Calculated properties

At the DFT-PBE level, Mn3AlC [Pm-3m] (no spin) (remark: doubtful: it includes the strain energy of another functional's geometry) shows an E − EFM (FM-initialized reference) of 202.3 meV per Mn atom.

At the DFT-r2SCAN level, tetragonal silica [I4/mmm, #139] (remark: doubtful) shows a hole effective mass mh* harmonically averaged over directions of 1.733 m₀.

According to PBE+U, Sr4FeV2O10 [I4/mmm] has a volume of 12.8 Å^3/atom.

At the GFN1-xTB (tight binding) level, rutile titanium dioxide [P42/mnm, #136] (biaxially strained by +2.4% in the (001) plane) shows a calculated E_gap of 1.55 eV. When unstrained TiO2 (rutile, P42/mnm) is measured, the band gap is 3.0 eV (direct).

At the RPBE level, orthorhombic PdCuSn2 [Pnnm, #58] shows a volume of 20.5 Å^3/atom.

At the DFT-PBEsol level, tetragonal Ga3AsSb2 [I-4m2, #119] (remark: without LO-TO splitting) shows a highest-frequency Γ mode without LO–TO splitting of 235 cm⁻¹.

At the DFT (LDA) level, rhombohedral PbSnCS [R3m, #160] shows a formation enthalpy of 0.53 eV per atom.

At the LAK level, tetragonal Sr2TiRuO6 [I4/m, #87] shows a calculated E_gap of 0.00 eV.